Calculated properties

We ran DFT (HSE06) on AlVO3 (space group R-3) (start: HSE06) and found that its HSE06 starting-point band gap for G0W0 is 2.91 eV.
We ran DFT-r2SCAN on Cu3Au-type Ni3Mn and found that its bulk modulus K is 190 GPa.